Computed values

r²SCAN with semicore states gives an O atom (bonded to 2 In and 2 Zn at 1.97 to 2.28 Å) in a-In–Ga–Zn–O with cation ratio In:Ga:Zn = 2:1:3 (defect-free quenched configuration #6) (remark: such values missed their lab check; a learned potential made the glass) a ¹⁷O C_Q of 2.53 MHz. HSE06 on r²SCAN geometries gives an O atom (bonded to 1 In and 3 Zn; 3.89 Å from the defect) at interstitial H (charge +1; as a hydroxyl; nearest metals Zn at 2.2 Å, Zn at 2.3 Å, Zn at 2.4 Å, Zn at 2.5 Å and Zn at 2.6 Å) in amorphous ternary oxide containing indium and zinc in a mole ratio of 1 to 5 (remark: such values missed their lab check; a learned potential made the glass) a ¹⁷O C_Q of 2.44 MHz. HSE06 on r²SCAN geometries predicts that an O atom (bonded to 1 In, 1 Ga and 2 Zn; to 1 In, 1 Ga and 1 Zn without the defect; 2.52 Å from the defect) at an O vacancy with one H 3.0 Å away (charge -1; as H on metal; the missing O was bonded to 1 In, 1 Ga and 1 Zn; the metals nearest to the vacant site are Zn at 1.6 Å, In at 2.0 Å, Ga at 2.5 Å, Zn at 3.1 Å and Zn at 3.5 Å) in amorphous InGaZnO4 (cooled at 270 K/ps) (remark: such values missed their lab check; a learned potential made the glass; it may ionize in a larger cell; metals trap two of the electrons, and in HSE06 such forms are almost never as stable as charge +1; includes a lasting rearrangement of the glass) has a ¹⁷O C_Q of -2.18 MHz. LAK on r²SCAN geometries predicts that an O atom (bonded to 2 Ga and 1 Zn; 2.81 Å from the defect) at interstitial H (charge -1; as H on metal; nearest metals Ga at 1.5 Å, Zn at 2.1 Å, Ga at 2.5 Å, Ga at 2.8 Å and Ga at 2.9 Å) in amorphous ternary oxide containing gallium and zinc in a mole ratio of 5 to 1 (remark: such values missed their lab check; a learned potential made the glass; usually not the lowest form at this charge) has a ¹⁷O C_Q of 5.59 MHz. HSE06 on r²SCAN geometries predicts that an O atom (bonded to 3 Ga; 2.44 Å from the defect) at interstitial H (charge -1; as H on metal; nearest metals Ga at 1.6 Å, Ga at 1.9 Å, Ga at 2.9 Å, Ga at 3.0 Å and Ga at 3.4 Å) in a-Ga2O3 (remark: such values missed their lab check; a learned potential made the glass; usually not the lowest form at this charge; includes a lasting rearrangement of the glass) has a ¹⁷O C_Q of 6.48 MHz. LAK on r²SCAN geometries gives an O atom (bonded to 2 In and 2 Zn at 2.00 to 2.22 Å) (the lower in coupling of 2 such) in amorphous In-Zn oxide (In:Zn = 1:2) (defect-free, quenched sample 7) (remark: such values missed their lab check; a learned potential made the glass) a ¹⁷O C_Q of -2.61 MHz. HSE06 on r²SCAN geometries predicts that an O atom (bonded to 1 In, 1 Ga and 1 Zn; 3.28 Å from the defect) at an O vacancy (charge +2; the missing O was bonded to 1 In, 1 Ga and 2 Zn; nearest metals Ga at 1.9 Å, Zn at 2.3 Å, Zn at 2.3 Å, In at 2.8 Å and Zn at 3.4 Å) in a-In–Ga–Zn–O with cation ratio In:Ga:Zn = 1:3:2 (remark: such values missed their lab check; a learned potential made the glass) has a ¹⁷O C_Q of 5.32 MHz. r²SCAN with semicore states predicts that an O atom (bonded to 2 Ga and 1 Zn at 1.83 to 2.10 Å) in amorphous ternary oxide containing gallium and zinc in a mole ratio of 2 to 1 (defect-free quenched configuration #6) (remark: such values missed their lab check; a learned potential made the glass) has a ¹⁷O C_Q of 5.02 MHz. r²SCAN with semicore states predicts that an O atom (bonded to 3 In at 2.07 to 2.09 Å) in amorphous ternary oxide containing indium and zinc in a mole ratio of 2 to 1 (defect-free quenched configuration #7) (remark: such values missed their lab check; a learned potential made the glass) has a ¹⁷O C_Q of 4.35 MHz. r²SCAN with semicore states predicts that an O atom (bonded to 2 In and 2 Zn at 1.90 to 2.15 Å) in a-In–Ga–Zn–O with cation ratio In:Ga:Zn = 5:1:3 (defect-free quenched configuration #6) (remark: such values missed their lab check; a learned potential made the glass) has a ¹⁷O C_Q of -1.90 MHz. r²SCAN with semicore states predicts that an O atom (bonded to 3 Ga at 1.82 to 2.03 Å) in a-In–Ga–Zn–O with cation ratio In:Ga:Zn = 1:4:1 (defect-free quenched configuration #4) (remark: such values missed their lab check; a learned potential made the glass) has a ¹⁷O C_Q of -4.17 MHz. LAK on r²SCAN geometries gives an O atom (bonded to 2 Ga and 2 Zn at 1.88 to 2.32 Å) in amorphous ternary oxide containing gallium and zinc in a mole ratio of 1 to 1 (defect-free quenched configuration #5) (remark: such values missed their lab check; a learned potential made the glass; the sign means little, as η is near 1) a ¹⁷O C_Q of 2.54 MHz.